Compound, Symmetry, Functional, Result
Sr3Ga2O6, "I4/mmm, no. 139", DFT (r2SCAN), self-trapped hole level depth 0.86 eV; energy gain upon hole self-trapping 0.255 eV
NaMoO2(AsO4), "Pna2_1, no. 33", DFT (r2SCAN), self-trapped hole level depth 2.17 eV; energy gain upon hole self-trapping 0.862 eV
Y3GaO6, Cmc21, DFT (r2SCAN), self-trapped hole level depth 1.88 eV; energy gain upon hole self-trapping 0.60 eV; energy level above the VBM of a hole self-trapped on O 1.88 eV
NaOCN, R3m, DFT (r2SCAN), self-trapped hole level depth 1.60 eV; energy gain upon hole self-trapping 0.63 eV
Li2SiO3, "Cmc2_1, no. 36", DFT (r2SCAN), self-trapped hole level depth 2.44 eV; energy gain upon hole self-trapping 0.85 eV; energy level above the VBM of a hole self-trapped on O 2.44 eV
Ra2Sb2O7, P-1, DFT (r2SCAN), self-trapped hole level depth 2.89 eV; energy gain upon hole self-trapping 0.978 eV
Ca2SnO4, Pbam, r2SCAN+rVV10, self-trapped hole level depth 1.53 eV; energy gain upon hole self-trapping 0.55 eV
Rb2LiAsO4, "Cmc2_1, no. 36", DFT (r2SCAN), self-trapped hole level depth 2.26 eV; energy gain upon hole self-trapping 0.78 eV
CsBaI3, Pnma, r2SCAN+rVV10, self-trapped hole level depth 1.63 eV; energy gain upon hole self-trapping 0.513 eV
spinel ZnGa2O4, "Fd-3m, no. 227", DFT (r2SCAN), self-trapped hole level depth 0.94 eV; energy gain upon hole self-trapping 0.20 eV
InTaO3, "C2/m, no. 12", DFT (r2SCAN), self-trapped hole level depth 1.27 eV; energy gain upon hole self-trapping 0.58 eV
PbNd2Si2S8, Cc, DFT (r2SCAN), self-trapped hole level depth 1.16 eV; energy gain upon hole self-trapping 0.30 eV
CBrF3, "Cmc2_1, no. 36", r2SCAN+rVV10, self-trapped hole level depth 1.54 eV; energy gain upon hole self-trapping 0.49 eV; energy barrier for small-polaron hopping of holes 0.05 eV
Zr2O(PO4)2, "Cmce, no. 64", DFT (r2SCAN), self-trapped hole level depth 2.44 eV; energy gain upon hole self-trapping 0.95 eV; energy level above the VBM of a hole self-trapped on O 2.44 eV
wurtzite-stannite Li2CdGeS4, -, DFT (r2SCAN), self-trapped hole level depth 0.82 eV; energy gain upon hole self-trapping 0.21 eV
cubic Na3SbSe4, I-43m, DFT (r2SCAN), self-trapped hole level depth 0.56 eV; energy gain upon hole self-trapping 0.03 eV
TiSn2O6, "P4_2/mnm, no. 136", DFT (r2SCAN), self-trapped hole level depth 1.41 eV; energy gain upon hole self-trapping 0.31 eV
SnTeS, P21/c, r2SCAN+rVV10, self-trapped hole level depth 0.35 eV; energy gain upon hole self-trapping 0.03 eV
CaTe3O8, C2/c, r2SCAN+rVV10, self-trapped hole level depth 1.23 eV; energy gain upon hole self-trapping 0.40 eV
BiTaO4, P-1, DFT (r2SCAN), self-trapped hole level depth 1.00 eV; energy gain upon hole self-trapping 0.30 eV
Ti2SnO6, "P-31m, no. 162", DFT (r2SCAN), self-trapped hole level depth 1.51 eV; energy gain upon hole self-trapping 0.49 eV
Ba3SnO4, "Pmn2_1, no. 31", DFT (r2SCAN), self-trapped hole level depth 1.72 eV; energy gain upon hole self-trapping 0.54 eV
Ba6Mg7F26, "Immm, no. 71", DFT (r2SCAN), self-trapped hole level depth 4.66 eV; energy gain upon hole self-trapping 1.76 eV
Na3ScBr6, P-31c, r2SCAN+rVV10, self-trapped hole level depth 2.37 eV; energy gain upon hole self-trapping 0.831 eV
Mg2SnGeN4, "Pmn2_1, no. 31", DFT (r2SCAN), self-trapped hole level depth 0.63 eV; energy gain upon hole self-trapping 0.19 eV
Al4SnO7, Pmn21, DFT (r2SCAN), self-trapped hole level depth 1.82 eV; energy gain upon hole self-trapping 0.74 eV
Sr2SiS4, "P2_1/m, no. 11", r2SCAN+rVV10, self-trapped hole level depth 1.83 eV; energy gain upon hole self-trapping 0.56 eV
Ca3TeO6, "R-3, no. 148", DFT (r2SCAN), self-trapped hole level depth 2.07 eV; energy gain upon hole self-trapping 0.686 eV
cubic KTaO3, -, DFT (r2SCAN), self-trapped hole level depth 1.26 eV; energy gain upon hole self-trapping 0.332 eV
In4SeS5, "Pmmn, no. 59", r2SCAN+rVV10, self-trapped hole level depth 0.82 eV; energy gain upon hole self-trapping 0.182 eV
(NH4)2TiCl6, "Fm-3m, no. 225", r2SCAN+rVV10, self-trapped hole level depth 2.30 eV; energy gain upon hole self-trapping 0.708 eV
ZnBeSi2N4, I-4, DFT (r2SCAN), self-trapped hole level depth 0.63 eV; energy gain upon hole self-trapping 0.19 eV